DFT results

With r2SCAN meta-GGA, we obtain for a Ga atom (bonded to 4 O; 3.46 Å from the defect) at an O vacancy holding two H (charge 0; as two H on metals; the missing O was bonded to 2 In and 1 Zn; nearest metals In at 2.0 Å, In at 2.1 Å, Zn at 2.2 Å, Ga at 2.9 Å and Zn at 3.3 Å) in a-InGaZnO4 (cooling rate 3 K/ps) (remark: not checked against measurements; a learned potential made the glass; with the core hole its sign may differ) an initial-state Ga 1s binding-energy shift (relative to its element's mean in the defect-free film) of -0.24 eV and an initial-state Ga 1s binding-energy shift (relative to the same atom without the defect) of -0.01 eV.